First-principles data

trigonal Al3 As1 P1 Sb1 (space group P3m1) | PET-MAD-S 1.6 (machine-learned potential) | bulk modulus B_0 64 GPa
tetragonal Cu1 K1 Na2 O2 (space group I4mm) | MACE-MPA-0 (machine-learned potential) | bulk modulus B_0 38 GPa